Calculated properties

With transition-state theory on r2SCAN+rVV10, we obtain for the reaction SiMe(NMe2)3 → SiMe(NMe2)2* + NMe2* (SiMe(NMe2)3 = tris(dimethylamino)(methyl)silane) on a-HfO₂ with a surface OH coverage of 6.7 per nm² (A = 1.19 nm², P = 10 Pa) (remark: this method missed its lab check on sticking probabilities; one patch of a glass that a learned potential made; with estimated vibrations) a log10(ν / s⁻¹) of the reaction out of the adsorbed state at 250 °C of 11.5 and a log10 of the rate constant from the adsorbed state in s⁻¹ at 250 °C of -3.6. Calculations on the reaction Si-H* + MoO2Cl2 → Si-(MoO2Cl2·H)* on Si(100)-2×1 fully covered by H–Si–Si–OH dimers with the same orientation along the row (A = 1.18 nm², P = 10 Pa) with transition-state theory on r2SCAN+rVV10 (remark: this method missed its lab check on sticking probabilities; with estimated vibrations) yield a log10(ν / s⁻¹) of the reaction out of the adsorbed state at 250 °C of 12.9 and a log10 of the rate constant from the adsorbed state in s⁻¹ at 250 °C of 3.8.